First-principles data

crystal; space group; case; functional; remark; result
ordered InAs₀.₄Sb₀.₆; Imm2; -; PBEsol+D3; doubtful: it includes the strain energy of another functional's geometry; E_form -0.12 eV/atom
(112̄0)-oriented In₃Al₂N₄As surface; R3m; slab thickness = 7.0 Å; r²SCAN; -; "⟨dNN⟩ 1.999 Å; slab thickness d between the centres of the outermost atoms 6.819 Å; minimum nearest-neighbour distance 1.793 Å"
(100)-oriented Ta₂Co surface; I4/mcm; slab thickness = 6.1 Å; r2SCAN+rVV10; -; vacuum work function 3.60 eV
TeSe₂; C2; neutral Va_Se center, 24-atom supercell, Te-rich conditions; LDA; doubtful: it includes the strain energy of another functional's geometry; defect formation energy 1.26 eV